{"formula": "AlSc", "sg": "Pm-3m, cubic", "case": "Sc-site Ga (GaSc)", "xc": "PBEsol on r2SCAN geometries", "remark": "not checked against measurements", "Ga impurity formation energy, referenced to bulk Ga and bulk Sc [eV]": 1.05}
{"formula": "clean AlAs(001)-c(4×4)β", "case": "reaction PH2C(CH3)3(g) → PHC(CH3)3* + H* (dissociative adsorption) at the two atoms of one dimer (bare As and bare As), the dimer is the middle one of its block, 1.28 nm² cell", "xc": "HSE06-D3(BJ)//r2SCAN+rVV10", "remark": "r2SCAN+rVV10 missed its lab check on barriers; other bonds change too", "E_a (reverse) [eV]": 0.61}
{"formula": "monoclinic ZrO2", "case": "Mg-Nb pair (MgZr–NbZr), spin-1/2 center with charge -2 and roughly C1 symmetry", "xc": "PBEsol on HSE06 geometries", "net spin magnetization summed over all Mg sites [electrons]": 0.00, "net spin magnetization summed over all Nb sites [electrons]": 0.64, "net spin magnetization summed over all O sites [electrons]": 0.23, "net spin magnetization summed over all Zr sites [electrons]": 0.14}
{"formula": "non-crystalline In-Ga oxide of metal composition In:Ga = 2:1", "case": "In atom (bonded to 6 O; 2.32 Å from the defect) at interstitial H (charge +1; as a hydroxyl; nearest metals In at 2.3 Å, In at 2.6 Å, In at 2.7 Å, In at 2.7 Å and Ga at 3.0 Å)", "xc": "LAK on r2SCAN geometries", "remark": "such values missed their lab check, which had only other elements; a learned potential made the glass", "C_Q(¹¹⁵In) [MHz]": -251}
{"formula": "the gas-phase abstraction Ru(cymene)(chd) + CH3 → Ru(cyclo[CH2CHCHCHCHCH])(cymene) + CH4", "case": "chd: 1,3-cyclohexadiene, cymene: p-cymene", "xc": "transition-state theory with Eckart tunneling on ωB97M-V//ωB97X-D3(BJ)", "remark": "not checked against measurements", "log10 of the per-collision reaction probability at 100 °C in the high-pressure limit": -8.5, "log10 of the per-collision reaction probability at 200 °C in the high-pressure limit": -7.8, "log10 of the per-collision reaction probability at 300 °C in the high-pressure limit": -7.2, "log10 of the per-collision reaction probability at 400 °C in the high-pressure limit": -6.8}
{"formula": "non-crystalline Ga-Zn oxide of metal composition Ga:Zn = 2:1", "case": "Ga atom (bonded to 4 O; 3.36 Å from the defect) at an O vacancy (charge +2; the missing O was bonded to 3 Ga; nearest metals Ga at 2.7 Å, Ga at 2.7 Å, Ga at 3.3 Å, Zn at 3.3 Å and Ga at 3.3 Å)", "xc": "DFT (r2SCAN)", "remark": "such values missed their lab check; a learned potential made the glass", "⁷¹Ga NMR quadrupolar coupling parameter C_Q [MHz]": -27.7, "asymmetry parameter of the nuclear quadrupole interaction": 0.41}
{"formula": "W(110), with half a layer of O in threefold hollows (2×1)", "case": "surface W atom (bonded to O, H and 10 W; 1.2 Å below the adsorbate-free surface's top heavy atom) beside the adsorbed product of the step MeOH → OMe* + H* (MeOH dissociates at a bond to H), coverage 0.88 per nm²", "xc": "r2SCAN on r2SCAN+rVV10 geometries", "remark": "the product may have lower forms", "W Bader charge (ground state) [e]": 0.48, "Bader charge on core-ionised W, counting the hole's positive charge [e]": -0.08}
{"formula": "bixbyite In2O3", "sg": "Ia-3, cubic", "case": "In-site Ir (IrIn), In site in a shell of 6 O, mean radius 2.18 Å, charge states +1 and 0 with net moments of 1 μB and 0 μB respectively", "xc": "DD-r2SCAN", "remark": "the carrier changes its orbital on the way; the host also self-traps holes; from an extrapolated curve; such barriers missed their lab check, and real ones can be far lower", "classical h⁺ capture barrier (CCD curve crossing, q_initial = 0) [eV]": 1.14}
{"formula": "β-Si3N4(0001) with 6.0 NH2 and 6.0 NH per nm²", "case": "band of the rock of CH3 bonded to Si (mixed with the bend of NH bonded to two Si; the 3rd highest in wavenumber of 3 such; one mode per cell) at the reacting site after the step N-H* + SiMe3Cl → N-SiMe3* + HCl, 1.5 nm² cell", "xc": "DFT-PBEsol", "remark": "not checked against measurements; the product may have lower forms; less sure, as it couples to atoms that were held; rough, from few k-points", "IR band intensity per simulation cell (sum over both field directions parallel to the surface) [km/mol]": 1.6}
{"formula": "wurtzite GaN", "sg": "P63mc", "case": "K on Ga's site, charge +1, spin 3/2, about Cs symmetry, nucleus: Ga with 4 N at 1.93 to 1.95 Å, 1.95 Å from the atom with the most spin, mean of 2 alike", "xc": "PBEsol on HSE06 geometries", "remark": "a state with opposed spins is lower; the ground state is unsure", "⁶⁹Ga quadrupole coupling constant [MHz]": 13.3, "atomic spin population (Voronoi partitioning) [electrons]": -0.003}
{"formula": "C", "sg": "Fd-3m, cubic", "case": "Li substitutional (LiC), charge -1, spin 1, about Cs symmetry, nucleus: C with 4 C at 1.49 to 1.55 Å, 1.49 Å from the atom with the most spin, mean of 2 alike", "xc": "hybrid DFT (HSE06)", "smallest-magnitude principal value of the ¹³C hyperfine tensor [MHz]": -6.04, "A(¹³C) principal value (second largest in magnitude) [MHz]": -8.51, "principal ¹³C hyperfine coupling constant of largest magnitude [MHz]": -9.03, "core-polarization contribution to the ¹³C isotropic hyperfine coupling constant [MHz]": 0.62}
{"formula": "CuAu-I ordered GaInAs2", "sg": "P-4m2, tetragonal", "case": "Sn-vacancy pair (SnIn–VIn), atomically ordered alloy, global-minimum geometry for each charge state q", "xc": "hybrid DFT (HSE06)", "remark": "not checked against measurements", "shift of the defect formation energy on -1.5% hydrostatic volume change, q = -2, Fermi level pinned at the valence band maximum [meV]": -168, "shift of the defect formation energy on +1.5% hydrostatic volume change, q = -2, Fermi level pinned at the valence band maximum [meV]": 148, "ΔE_form (-2% biaxial strain, (001) plane, q = -2, E_F at VBM) [meV]": -435, "ΔE_form (+2% biaxial strain, (001) plane, q = -2, E_F at VBM) [meV]": 274, "E_form(ε = -1%) − E_form(ε = 0), uniaxial σ ∥ [100] in tetragonal indexing, q = -2, E_F = E_V, lowest-energy orientation [meV]": -178, "E_form(ε = +1%) − E_form(ε = 0), uniaxial σ ∥ [100] in tetragonal indexing, q = -2, E_F = E_V, lowest-energy orientation [meV]": 18}
{"formula": "amorphous-phase Ga2O3", "case": "Ga atom (neighbours O at 1.86, 1.93, 1.95 and 2.04 Å; H at 1.64 Å; nearest metal Ga at 3.09 Å; 1.64 Å from the defect) at an O vacancy holding one H (charge -1; as H on metal; the missing O was bonded to 3 Ga; nearest metals Ga at 2.0 Å, Ga at 2.0 Å, Ga at 2.6 Å, Ga at 2.7 Å and Ga at 3.0 Å)", "xc": "HSE06 ΔSCF on r2SCAN geometries", "remark": "not checked against measurements; a learned potential made the glass; metals trap two of the electrons; without the cell's charged background, about 0.2 eV higher per unit of positive charge", "core-electron binding energy shift ΔCEBE of Ga 2p from the Ga mean in the defect-free film [eV]": -0.43}
{"formula": "the reaction TiCpCl3* → TiCl3* + (Cp)* on Si/Ti-terminated C54-TiSi2(131) (axes a < b < c)", "xc": "harmonic transition-state theory on RPBE//rev-vdW-DF2", "remark": "it probably has a faster way to split; DFT didn't follow the whole path", "log10(k_f/s⁻¹) at 200 °C": 0.6, "log10(k_f/s⁻¹) at 300 °C": 2.8, "log10(k_f/s⁻¹) at 400 °C": 4.4, "common logarithm of the rate constant of the back reaction in s⁻¹ per site, at 300 °C and unit coverages": -12.7, "log₁₀ of the surface reaction probability per collision from the gas phase at 300 °C": -7.6}
{"formula": "gas-phase ligand exchange Ti(CH3)CpCl2 + Al(CH3)3 → Ti(CH3)2CpCl + Al(CH3)2Cl", "xc": "PBE0-D3(BJ)//ωB97X-D3(BJ)", "remark": "not checked against measurements", "ΔH_TS (298 K, singlet, step 1 of 2, vs. separated reactants) [kJ mol⁻¹]": -26.6}
{"formula": "HfO2", "sg": "Pca21", "case": "Ti on Hf's site next to interstitial H, charge -3, spin 1, about C1 symmetry, nucleus: O with 3 Hf at 2.11 to 2.18 Å and 1 Ti at 2.18 Å, 2.18 Å from the atom with the most spin", "xc": "hybrid DFT (HSE06)", "remark": "the electron may be partly the host's own", "¹⁷O principal hyperfine coupling constant (smallest in magnitude) [MHz]": 1.48, "principal component of A(¹⁷O) with the second-largest magnitude [MHz]": 2.20, "¹⁷O HFC principal value A_ii (greatest in magnitude) [MHz]": 3.39, "core-polarisation term of the isotropic ¹⁷O HFCC [MHz]": 0.26}
{"formula": "4H-SiC", "sg": "P63mc", "case": "Pt on Si's site, 4H polytype, charge -1, spin 3/2, on the hexagonal site of Si, about C3v symmetry, nucleus: C with 4 Si at 1.87 to 1.89 Å, 4.77 Å from the atom with the most spin, mean of 9 alike", "xc": "hybrid DFT (HSE06)", "¹³C isotropic hyperfine parameter a_iso [MHz]": 5.82, "anisotropic ¹³C HFC A_aniso (A∥ = A_iso + 2A_aniso) [MHz]": 1.02, "atomic spin population (Voronoi partitioning) [electrons]": 0.026, "atomic s spin population ρ_s (PAW sphere) [electrons]": 0.003, "p-orbital spin population in the atom's PAW sphere [electrons]": 0.015}
{"formula": "reaction Ru(hfac)2(CO)2* → Ru(hfac)(CO)2* + hfac* on Ru(0001) precovered with 3.8 NH per nm²", "case": "1.59 nm² cell, hfac: hexafluoroacetylacetonate", "xc": "harmonic transition-state theory on RPBE//rev-vdW-DF2", "remark": "DFT didn't follow the whole path; may be too fast, as any rise to the separated fragments isn't counted; the reactant is unbound in this method, so this means little", "log10(k_f/s⁻¹) at 200 °C": 6.6, "log10(k_f/s⁻¹) at 300 °C": 7.9, "log10(k_f/s⁻¹) at 400 °C": 8.8}
{"formula": "zinc-blende ZnS", "sg": "F-43m", "case": "vanadium (V, which isn't a vacancy) on Zn's site", "xc": "DD-RSH-CAM", "remark": "this method missed its lab check on levels", "no-phonon line energy for hole trapping by the defect in charge state 0 [eV]": 2.06, "d_FC (hole capture, initial charge state 0) [eV]": 0.51, "mean phonon energy ħω for hole capture at q = 0 [meV]": 36, "lower bound on the HR factor for hole capture at charge 0": 14.2, "classical barrier for nonradiative hole capture in charge state 0 [eV]": 1.17, "PL peak position for radiative hole capture by the 0 charge state [eV]": 1.55}
{"formula": "bixbyite La2O3", "case": "La-site P (PLa), site 8a, first coordination shell 6 × O, average site–O distance 2.45 Å", "xc": "G₀W₀@r2SCAN + r2SCAN relaxation energies", "remark": "r2SCAN misplaces the host's 4f levels; the host's gap may be too narrow; not converged with the cell's size; not checked against measurements", "E(2+/0) - E_VBM [eV]": 3.53}
{"formula": "HfZrO4", "sg": "Pc", "case": "La on Hf's site next to a vacancy of O, polar orthorhombic phase, Hf and Zr in alternate (001) planes, charge -2, spin 1/2, on the O site with 2 Hf and 1 Zr at a mean 2.11 Å, about C1 symmetry, nucleus: O with 2 Zr at 2.04 to 2.12 Å and 1 Hf at 2.07 Å, 6.22 Å from the atom with the most spin", "xc": "PBEsol on HSE06 geometries", "isotropic hyperfine parameter a for ¹⁷O [MHz]": -5.59, "¹⁷O anisotropic hfi parameter (A∥ − a)/2 [MHz]": -2.82, "eQV_zz/h at the ¹⁷O nucleus [MHz]": 1.08, "atomic spin population (Voronoi partitioning) [electrons]": 0.037}
{"formula": "α-Al2O3", "case": "N-Cu pair (N_O–Cu_i), charge +3, spin 3/2, about C1 symmetry, nucleus: Al with 5 O at 1.78 to 2.03 Å, 1 N at 1.99 Å and 1 Cu at 2.28 Å, 1.99 Å from the atom with the most spin", "xc": "hybrid DFT (HSE06)", "remark": "the isotropic part lacks core polarization", "principal ²⁷Al hyperfine coupling of smallest magnitude [MHz]": -7.92, "principal ²⁷Al hyperfine coupling of second-largest magnitude [MHz]": -10.8, "largest-magnitude principal component of A(²⁷Al) [MHz]": -11.2}
{"formula": "amorphous In-Ga oxide (In:Ga = 3:1)", "case": "O atom (neighbours Ga at 2.10 Å (which has 5 O), In at 2.20 Å (5 O), In at 2.21 Å (5 O), In at 2.21 Å (6 O)), defect-free, quenched sample 8, 1 eV broadening, energy scale calibrated to ZnO's measured peak", "xc": "LAK with a full core hole on r2SCAN geometries", "remark": "such values missed their lab check; a learned potential made the glass", "oxygen K-edge XAS onset (0.25 Mb cross-section threshold) [eV]": 532.03, "O K-edge XAS centroid (528–548 eV) [eV]": 538.29, "energy of the 1st of 2 peaks in the oxygen K-edge X-ray absorption spectrum [eV]": 533.8, "energy of the 2nd of 2 peaks in the O K-edge XANES [eV]": 539.4}
{"formula": "LaF3(0001)", "case": "ligand transfer F* + MoO2Cl2 → Cl* + MoO2FCl, which hands Cl to a top La atom (originally bonded to 9 F), A = 1.33 nm² per surface cell", "xc": "r2SCAN+rVV10", "remark": "other bonds change too", "r(Cl–La) for the newly formed bond, product [Å]": 2.92}
{"formula": "TiN", "sg": "Fm-3m, cubic", "case": "Sn in solid solution, chemical potentials bounded by the elemental phases or spontaneous vacancy formation, competing compounds not considered", "xc": "RPBE on r2SCAN geometries", "remark": "the same calculation in r2SCAN missed its lab check", "equilibrium activation energy for diffusion by the N vacancy mechanism, relative to its most stable site (Ti-rich limit) [eV]": 5.26, "equilibrium activation energy for diffusion by the N vacancy mechanism, relative to its most stable site (N-rich limit) [eV]": 10.55}
{"formula": "SrO-terminated, hydroxylated and reconstructed tetragonal SrTiO3(001) surface with two-Sr-bridging OH and lattice OH, after uptake of 6.6 HF per nm²", "case": "removal of one surface atom as SrF2(g), A = 1.21 nm² per surface cell", "xc": "r2SCAN+rVV10", "remark": "not checked against measurements; a rebuilt layer, which a real surface needn't reach; an upper bound", "removal energy at the easiest site found, with any ligands taken from the surface [eV]": 4.72}
{"formula": "quartz (SiO2)", "sg": "P3221, trigonal", "case": "B-N pair (BSi–NO), ground-state configuration in each charge state", "xc": "DD-r2SCAN", "remark": "the supercell may bias an open shell's anisotropy; not checked against measurements", "slope of defect formation energy vs. (001) biaxial tensile strain, charge state +1, Fermi level at VBM [meV/%]": 202, "strain sensitivity of the defect formation energy under [100] uniaxial tensile stress, signed minimum over orientations (q = +1, Fermi level at VBM) [meV/%]": 29, "strain coefficient of the formation energy (tension positive) for uniaxial loading along [100] with free lateral relaxation, most positive over orientations, charge +1, Fermi level at E_V [meV/%]": 196}
{"formula": "low-density amorphous structure of InGaZnO4 at 5.24 grams per cubic centimetre", "case": "O atom (neighbours Zn at 1.89 Å (which has 3 O), In at 2.11 Å (5 O), In at 2.17 Å (5 O); 2.7 Å from the defect) at an O vacancy (charge 0; the missing O was bonded to 2 Ga and 1 Zn; nearest metals Ga at 1.4 Å, Ga at 1.6 Å, Zn at 2.2 Å, Ga at 3.3 Å and In at 3.3 Å)", "xc": "r2SCAN with half a core hole", "remark": "such values missed their lab check; a learned potential made the glass", "shift in the O K-edge absorption threshold with respect to the same atom without the defect [eV]": -0.07, "shift of the intensity-weighted mean energy of the O K-edge absorption vs. the same atom with the defect absent [eV]": -0.17}
{"formula": "clean Nb(110)", "case": "reaction AlMe3 → AlMe2* + Me* (dissociative adsorption), lateral cell area of 1.23 nm²", "xc": "rev-vdW-DF2//r2SCAN+rVV10", "remark": "not checked against measurements", "adsorption energy prior to reaction, negative for binding [eV]": -1.91, "ΔE_rxn from the separated reactants to the product [eV]": -2.34}
{"formula": "non-crystalline In-Zn oxide of metal composition In:Zn = 1:3", "case": "Zn atom (neighbours O at 1.90, 2.01 and 2.05 Å; H at 1.62 Å; nearest metal Zn at 2.97 Å; 1.62 Å from the defect) at an O vacancy holding one H (charge -1; as H on metal; the missing O was bonded to 2 In and 1 Zn; nearest metals Zn at 1.9 Å, In at 2.1 Å, In at 2.2 Å, Zn at 2.6 Å and Zn at 2.9 Å)", "xc": "DFT (r2SCAN)", "remark": "not checked against measurements; a learned potential made the glass; it may ionize in a larger cell; metals trap two of the electrons, and in HSE06 such forms are almost never as stable as charge +1; without the cell's charged background, about 0.2 eV higher per unit of positive charge; with the core hole its sign may differ", "initial-state Zn 1s core-level binding energy shift relative to the Zn average in the defect-free film [eV]": 0.37, "Zn 1s binding energy shift in the initial-state approximation, relative to the same atom without the defect [eV]": 0.80}
{"formula": "amorphous mixed oxide of indium, gallium and zinc in the atomic proportions 2:1:3", "case": "O atom (neighbours Zn at 1.81 Å (which has 3 O), Zn at 1.85 Å (4 O), Zn at 1.94 Å (4 O)), defect-free quenched configuration #5, spectral broadening 1 eV, measured ZnO peak used as the energy calibration standard", "xc": "LAK with a full core hole on r2SCAN geometries", "remark": "such values missed their lab check; a learned potential made the glass", "oxygen K-edge XAS onset (0.25 Mb cross-section threshold) [eV]": 531.70, "O K-edge XAS centroid (528–548 eV) [eV]": 538.93, "energy of the 1st of 3 peaks in the oxygen K-edge X-ray absorption spectrum [eV]": 533.3, "energy of the 2nd of 3 peaks in the O K-edge XANES [eV]": 535.6, "O K-edge XANES peak position (peak 3 of 3) [eV]": 547.0}
{"formula": "O in an interstitial site of the (114) symmetric tilt grain boundary about [1-10] in C11b MoSi2", "case": "one segregated atom for every 0.81 nm² of boundary", "xc": "DFT (r2SCAN)", "remark": "not checked against measurements; the host has moments that may be an artifact; the fracture surfaces are metastable", "Rice-Wang embrittlement energy per solute atom, signed negative for embrittlers and positive for cohesion enhancers, solute at its lowest-energy site on either fracture surface [eV]": -2.24, "ΔW_sep per unit area with the solute on its preferred fracture surface, at the most stable site [J/m^2]": -0.44}